Within r2SCAN, PuSi2 [I41/amd] (remark: not the ground state; doubtful: the cell isn't fully relaxed) is found to have a magnetization M of 1.83 μB per atom.